DFT results

K2MnCl4Br2 (space group I4/mmm) (+2.4% biaxial strain in the (001) plane) was studied in r2SCAN (remark: without LO-TO splitting), where its highest Γ-point phonon frequency equals 345 cm⁻¹.
Within PET-OMat-S (machine-learned potential), ordered Sr0.5Ca0.5IrFeSn2 (space group C222) (remark: not the ground state; without LO-TO splitting) is found to have a highest Γ-point phonon frequency of 218 cm⁻¹.
TiNbIn (space group I4mm) was studied in PET-OMat-S (machine-learned potential) (remark: without LO-TO splitting), where its highest Γ-point phonon frequency equals 210 cm⁻¹.
LaHfPt2Ge2 (space group P-3m1) was studied in HSE06 (remark: without LO-TO splitting), where its highest Γ-point phonon frequency equals 220 cm⁻¹.
SrAgSi3 (space group I4mm) was studied in PBEsol (remark: without LO-TO splitting), where its highest Γ-point phonon frequency equals 354 cm⁻¹.
Y2HfN (space group Immm) (on the lattice of Sc2HfN) was studied in r2SCAN (remark: without LO-TO splitting), where its highest Γ-point phonon frequency equals 563 cm⁻¹.
CuSiPS (space group R3m) was studied in PET-OMAD-S (machine-learned potential) (remark: without LO-TO splitting), where its highest Γ-point phonon frequency equals 553 cm⁻¹.
Within SevenNet-0+D3(BJ) (machine-learned potential), CaZnOSe (space group P6_3mc) (lattice parameters set to CaZnOS values) (remark: without LO-TO splitting) is found to have a highest Γ-point phonon frequency of 601 cm⁻¹.
Within PET-MAD-S 1.6 (machine-learned potential), TaMoCN (space group P-3m1) (remark: without LO-TO splitting) is found to have a highest Γ-point phonon frequency of 592 cm⁻¹.
Within PET-OMAD-S (machine-learned potential), Mo3IrCuAl3 (space group P3m1) (remark: without LO-TO splitting) is found to have a highest Γ-point phonon frequency of 365 cm⁻¹.
LaAu2B2C (space group I4/mmm) was studied in MACE-MPA-0 (machine-learned potential) (remark: without LO-TO splitting), where its highest Γ-point phonon frequency equals 1397 cm⁻¹.
Zr3SSe5 (space group P3m1) (+2% biaxial strain in the (0001) plane, other dimensions held) was studied in PET-OMat-S+D3(BJ) (machine-learned potential) (remark: without LO-TO splitting), where its highest Γ-point phonon frequency equals 298 cm⁻¹.